Computed values

Crystal; Symmetry; System; experiment; Theory; Remark; Result
InPtAu6; I4/mmm; -; -; hybrid DFT (HSE06); doubtful: it includes the strain energy of another functional's geometry; formation energy from the elements -0.14 eV atom⁻¹
Hg2Mg3SeTe4; R3m, #160; -; -; SevenNet-0 (machine-learned potential); -; formation energy from the elements -0.64 eV atom⁻¹
GeSb2Se2Te2; R-3m; -; -; DFT (r2SCAN); -; electronic DOS in a window of about ±0.2 eV centered on the Fermi energy 0.454 states/eV per atom
AlIn6As6P; R3m, #160; -1% biaxial strain in the (0001) plane; -; DFT (r2SCAN); -; calculated minimum direct band gap 0.398 eV
Ir3Ag3Co2; Amm2, #38; on the lattice of Co2Ag3Cu3; -; DFT (PBEsol); -; "average distance from each atom to its closest neighbor 2.532 Å; average Ir-site bond length (11 nearest neighbors) 2.616 Å"
B1 ZnO; -; -1.5% uniaxial strain along [111], other dimensions held; unstrained ZnO (wurtzite, P63mc): hole mass = 0.59 m_e (single value); DFT (r2SCAN); doubtful; mh* (harmonic average over directions) 0.775 m_e
TiNi5Cu10; Cmmm; -; -; DFT (PBEsol); -; formation energy from the elements -0.01 eV atom⁻¹
Ag2PdPtFe6; P4mm, #99; -; -; EAM (force field); doubtful: it relaxed to a cell whose proportions differ from the given one's by over 8%; "C44 87.88 GPa; Voigt-Reuss-Hill Poisson ratio ν_VRH 0.358; polycrystalline longitudinal sound velocity 4.354 km s⁻¹; polycrystalline transverse sound velocity 2.048 km s⁻¹; θD from the mean sound velocity 289.1 K"
AgCa2LiCl6; R3, #146; +2% biaxial strain in the (0001) plane; -; hybrid DFT (HSE06); -; calculated band gap 5.23 eV
AlCoIrTi; F-43m, #216; -; -; optPBE-vdW; -; lowest zone-centre optic mode frequency (negative when imaginary) 179.8 cm-1
ordered CuI0.75Cl0.25; P-43m, #215; -0.5% biaxial strain in the (001) plane; -; optB88-vdW; -; electron effective mass 0.17 m_e
CuV; P4/mmm, #123; -; -; DFT (r2SCAN); -; C44 117.4 GPa
Cu2NiCo; P-6m2, #187; -; -; SOGGA; -; formation energy from the elements 0.09 eV atom⁻¹
Zr2AgAuIn4; Amm2; -; -; DFT (r2SCAN); -; "ρ 9.424 g cm⁻³; average distance from each atom to its closest neighbor 2.950 Å; a-axis lattice constant 4.689 Å; b 6.748 Å; lattice parameter c 10.54 Å; average In-site bond length (11 nearest neighbors) 3.067 Å"
C7H6N4Se3; P-1, #2; on the lattice of C7H6N4S3; -; AK13; -; mh* (harmonic average over directions) 3.675 m_e
tetragonal CuSrO2; -; -0.75% uniaxial strain along [001]; -; optB88-vdW; -; "electronic DOS in a window of about ±0.2 eV centered on the Fermi energy 0.175 states/eV per atom; avg. Fermi velocity vF 6.882 10⁵ m/s"